First-principles data

Formula & Space group & Case & Method & VBM depth below vacuum [eV] \\
\hline
(0001)-oriented hexagonal BiK₃ surface & P6₃/mmc, No. 194 & film thickness 16.3 Å & HISS+SOC & 2.3 \\
(112̄0)-oriented GaInAsSb surface & P3m1, No. 156 & film thickness 4.3 Å & DFT-PBEsol & 5.2 \\
(100)-oriented CuSrSF surface & P4/nmm, No. 129 & film thickness 13.6 Å & DFT (r2SCAN) & 3.7 \\
(100)-oriented ZnCaBaP₂ surface & Cmc2₁, No. 36 & film thickness 6.3 Å & optPBE-vdW & 3.8 \\
(112̄0)-oriented Sn₂Ge₃C surface & P3m1, No. 156 & film thickness 3.9 Å & optB88-vdW & 4.5 \\
(010)-oriented Cd₃Se₂Te surface & Imm2, No. 44 & film thickness 13.2 Å & hybrid DFT (HSE06) & 5.9 \\
(100)-oriented CdAs₂ surface & P2₁/c, No. 14 & film thickness 9.6 Å & HSE12s & 4.5 \\
(100)-oriented In₃PAs₂ surface & Imm2, No. 44 & film thickness 8.5 Å & DFT (r2SCAN) & 5.2 \\
(100)-oriented MgCs₂Cl₄ surface & I4/mmm, No. 139 & film thickness 12.6 Å & LAK & 6.1 \\
(110)-oriented Ga₂Si₂O₇ surface & C2/m, No. 12 & film thickness 9.7 Å & DFT-PBEsol & 7.9 \\
(100)-oriented K₂HOBr surface & P2₁/m, No. 11 & film thickness 6.3 Å & DFT (r2SCAN) & 4.7 \\
Pt3S2Te4 & - & sheet & AM05 & 4.7 \\
(100)-oriented Al₂SrTe₄ surface & I422, No. 97 & film thickness 16.4 Å & DFT-PBEsol & 5.5 \\
InGa2AsSb2 & Cm & (010) surface, 6.5 Å film & DFT (LDA) & 4.8 \\
(010)-oriented Al₃GaInP₅ surface & Imm2, No. 44 & film thickness 7.8 Å & DFT (r2SCAN) & 5.7 \\
Pt₄HfS₄Se₆ & C2/m, No. 12 & sheet, 1-layer slab & DFT (r2SCAN) & 5.9 \\